DFT results

Formula	Space group	System	Method	Remark	Result
an isolated pair of neutral K and Bi atoms	-	lowest electronic state found, relative to the separate atoms	scalar-relativistic LDA	not checked against measurements; lacks spin-orbit coupling, which matters here	interaction potential at an internuclear distance of 1.1 Å 132.9 eV; interaction potential at an internuclear distance of 1.2 Å 91.05 eV; interaction potential at an internuclear distance of 1.3 Å 62.55 eV; interaction potential at an internuclear distance of 1.4 Å 42.94 eV; interaction potential at an internuclear distance of 1.5 Å 29.42 eV; interaction potential at an internuclear distance of 1.6 Å 20.11 eV
rutile TiO2 with 2 Nd for Ti and 1 O vacancy in 8 formula units	-	lowest arrangement found, stress-free, space group P1, the ideal rutile cell's axes a ≤ b	r²SCAN+rVV10	this method missed its lab check; the rutile cell is partly reconstructed; undoped rutile TiO2 comes out much too soft	soft-mode frequency ωs in the a direction 188 1/cm; soft-mode frequency (E ∥ b) 234 1/cm; c-axis soft-mode frequency 214 1/cm; soft-mode share of the a-axis lattice permittivity 0.15; soft-mode dielectric strength normalised to the sum over all polar phonons (E ∥ b) 0.17; fractional soft-mode contribution to ε_ion along c 0.09
bare NiAl(110)	-	C atom (bonded to O and Co, and to Ni of the surface) of intact adsorbed Co(CO)3(NO), coverage 1.08 per nm²	r²SCAN ΔSCF on r²SCAN+rVV10 geometries	not checked against measurements	ΔBE(C 1s) vs. C bonded to O and Co in Co(CO)3(NO)(g), bare-surface work function added -3.30 eV; initial-state part of the C 1s shift (relative to C bonded to O and Co in gaseous Co(CO)3(NO), after adding the adsorbate-free surface's work function) -0.19 eV; final-state (screening) part of the C 1s shift (relative to C bonded to O and Co in gaseous Co(CO)3(NO), after adding the adsorbate-free surface's work function) -3.11 eV
Zn-Nb co-doped h-BN-like GaN (16.7% Zn, 8.33% Nb of cation sites), constrained to be planar	-	stress-free, one quasi-random Ga36Zn8Nb4N48 cell	r²SCAN+rVV10	-	N effective coordination number 3.7; mean bond length at N sites 1.966 Å
Rh	Fm-3m, #225	In on Rh's site at the 1/2⟨110⟩ edge dislocation, Burgers vector 1/2⟨110⟩, line along ⟨112⟩, glide plane (111), one defect per 9.3 Å of line	PBEsol	-	dNN(In) at the dislocation core 2.64 Å; Löwdin atomic charge of In at the dislocation core -0.62 e; separation between the most favourable binding site and the centre of the dislocation core 3.0 Å; excess Voronoi volume of its most stable site in the clean dislocation core 6.7 %
amorphous In-Ga-Zn-O (In:Ga:Zn = 2:1:3)	-	In atom (bonded to 5 O at 2.06 to 2.27 Å), defect-free, quenched sample 1	r²SCAN with semicore states	such values missed their lab check, which had only other elements; a learned potential made the glass	indium-115 quadrupolar coupling C_Q -254 MHz
surface reaction cyclo[CH2CH2CH2CH2CH2CH2](ads) → cyclo[CH2CH2CH2CH2CH2CH](ads) + H(ads) on Ir(111)	-	-	harmonic transition-state theory on RPBE//rev-vdW-DF2	-	log10(k_rev/s⁻¹) at 300 °C, per site at unit coverages 8.7; log₁₀ of the surface reaction probability per collision from the gas phase at 300 °C -12.8
baddeleyite (ZrO2)	-	point defect Mg_{Zr}, charge -1, spin 1/2, about C1 symmetry, nucleus: Zr with 7 O at 2.05 to 2.25 Å, 2.25 Å from the atom with the most spin	HSE06	this charge is never the stable one; the isotropic part lacks core polarization	⁹¹Zr anisotropic hyperfine coupling constant b (A∥ = a + 2b) 0.56 MHz
MoSi2	I4/mmm, #139	off-center S on Mo's site	PBEsol	not checked against measurements	relative formation energy of S (most stable site = 0) under extreme Mo-rich conditions, at which a native defect forms at no energy cost 7.54 eV; relative formation energy of S (most stable site = 0) under extreme Si-rich conditions, at which a native defect forms at no energy cost 0.00 eV; E_f − E_f,min for S sites at mid-range chemical potentials 3.23 eV
3C-SiC	F-43m, #216	H_{i}–Vac_{Si} center, 3C polytype, charge -1, spin 1, about C3v symmetry, nucleus: Si with 4 C at 1.83 to 1.91 Å, 1.83 Å from the atom with the most spin, mean of 6 alike	DD-PBE0 on HSE06 geometries	the isotropic part lacks core polarization	²⁹Si Fermi contact term 10.0 MHz; silicon-29 dipolar hyperfine coupling constant (A∥ − A_iso)/2 -0.45 MHz
pair of neutral Si and Ta atoms in vacuum	-	lowest electronic state found, spin-unrestricted	scalar-relativistic r²SCAN	-	S² expectation value at an internuclear distance of 2 Å 1.36; S² expectation value at an internuclear distance of 2.2 Å 3.80
am-InGaZnO4	-	Ga atom (bonded to 4 O; 3.22 Å from the defect) at an O vacancy holding one H (charge -1; as H on metal; the missing O was bonded to 1 In, 1 Ga and 1 Zn; nearest metals In at 1.9 Å, Ga at 2.1 Å, Zn at 2.1 Å, Ga at 2.8 Å and Ga at 3.2 Å)	HSE06 on r²SCAN geometries	such values missed their lab check; a learned potential made the glass; it may ionize in a larger cell; metals trap two of the electrons, and in HSE06 such forms are almost never as stable as charge +1	⁷¹Ga quadrupole coupling constant (C_Q) -20.8 MHz
interstitial H near the interface of SiO2 on Si(001) under 1.5% biaxial compression	-	5.7 Å into the amorphous SiO2 from interface 1, bonded to 1 O at charge +1, bonded to 1 Si at charge -1	HISS	one site in one model; the same calculation in HSE06 missed its lab check	effective Hubbard correlation energy U of the defect at charge 0 -1.12 eV
bare (11-20) face of GaN	-	reaction GaH(g) → GaH* (adsorption of a growth species), 1.14 nm² cell	r²SCAN+rVV10	-	shortest bond from the adsorbed Ga to the surface's N 2.02 Å; shortest bond from the adsorbed Ga to the surface's Ga 2.64 Å; shortest bond from the adsorbed H to the surface's Ga 1.72 Å
the aqueous conversion of [Bi(C6H5O7)(H2O)4] (distorted capped trigonal prismatic, singlet, ligand bound by 1 alcohol O and 2 carboxyl O, protonated at carboxyl O) to [Bi(C6H5O7)(H2O)2] (square pyramidal, singlet, ligand bound by 1 alcohol O and 2 carboxyl O, protonated at carboxyl O)	-	balanced by liquid water; ligand, in any protonation state: citrate	r²SCAN-D4/SMD//B3LYP-D4 with no outer waters	not checked against measurements	change in standard Gibbs free energy at 25 °C -2.7 kJ/mol
bare TiN(100) surface	-	reaction Mo(NtBu)2(NMe2)2 → Mo(NtBu)2(NMe2)* + NMe2* (Mo(NtBu)2(NMe2)2 = bis(tert-butylimido)bis(dimethylamido)molybdenum) at a full inhibitor layer of butanethiol (bound by BuSH → C4H9S* + ½ H2; 5.6 per nm²), less one molecule per cell,, 1.78 nm² cell	r²SCAN+rVV10	not checked against measurements; a surface atom is drawn up, over an unknown barrier; from a constrained structure, not a true saddle; its electronic state is in doubt; the reference layer relaxed to a lower form	ETS − E(separated reactants) 4.70 eV; energy barrier with respect to the adsorbed state 5.42 eV; ETS(inhibited) − ETS(uninhibited), each at its best site 7.72 eV
gas-phase dissociative electron attachment e⁻ + GaMe2(OH) → GaMe(OH) + CH3⁻	-	-	ωB97M-V//ωB97X-D3(BJ)	not checked against measurements	thermochemical reaction threshold ΔE(0 K) 3.13 eV
zinc-blende GaAs	F-43m	La on Ga's site, neutral, La relaxed off the site, 1e20 defects/cm³	PBEsol (partly with r²SCAN force constants) + T-matrix and Boltzmann transport	the same calculation in r2SCAN missed its lab check; from a small supercell, whose images affect the defect strongly	lattice thermal conductivity κL at 300 K in the mass-only approximation for defect scattering 27.4 W m-1 K-1; LTC at 300 K with the defect modelled solely by changes in interatomic force constants 16.6 W m-1 K-1
CH adsorbed on N-terminated ε-TaN(10-11)	-	-	r²SCAN+rVV10//rev-vdW-DF2	the same calculation in rev-vdW-DF2 missed its lab check	formation energy with CH4(g) and H2(g) as reference states 0.22 eV
beta-Ga2O3	C2/m	Cr on Ga's site, on the Ga site with 4 O neighbours at a mean 1.84 Å, net spin 0 μB at charge +3 and 1 μB at charge +2	r2SCAN	a lower electronic state was found; one charge would lose its carrier to a band; such energies were too low in their lab check	vertical photoluminescence energy for electron capture at charge +3 2.06 eV
gas-phase ion-pair formation e⁻ + GeMe(NH2)3 → GeMe(NH2)2⁺ + NH2⁻ + e⁻	-	-	ωB97M-V//ωB97X-D3(BJ)	not checked against measurements	thermochemical reaction threshold ΔE(0 K) 8.93 eV
amorphous In-Ga-Zn-O (In:Ga:Zn = 3:1:2)	-	O atom (bonded to 1 In, 2 Ga and 1 Zn; 3.10 Å from the defect) at an O vacancy (charge 0; the missing O was bonded to 2 In and 1 Ga; nearest metals In at 1.5 Å, In at 1.6 Å, Ga at 2.9 Å, Ga at 3.1 Å and In at 3.4 Å)	r2SCAN	such values missed their lab check; a learned potential made the glass; it may ionize in a larger cell; includes a lasting rearrangement of the glass; the sign means little, as η is near 1	¹⁷O C_Q 4.25 MHz; electric-field-gradient (EFG) asymmetry η 0.90
gas-phase reaction AlMeF2 → AlMeF + F	-	-	a collision-limit estimate on ωB97M(2)//PBE0-D3(BJ)	not checked against measurements	upper limit of log10 k∞ (k∞ in s⁻¹) at 200 °C -54.8; upper limit of log10 k∞ (k∞ in s⁻¹) at 300 °C -42.1; upper limit of log10 k∞ (k∞ in s⁻¹) at 400 °C -33.3
the reaction AlH2(N(CH3)2)* → AlH2* + N(CH3)2* on Al-terminated RuAl(100)	-	-	harmonic transition-state theory on optB88-vdW//rev-vdW-DF2	the same calculation in rev-vdW-DF2 missed its lab check on barriers	lg(k_fwd/s⁻¹) at 200 °C 1.6; lg(k_fwd/s⁻¹) at 300 °C 3.6; lg(k_fwd/s⁻¹) at 400 °C 5.0; log10(k_rev/s⁻¹) at 300 °C, per site at unit coverages 9.4; log₁₀ of the surface reaction probability per collision from the gas phase at 300 °C 0.0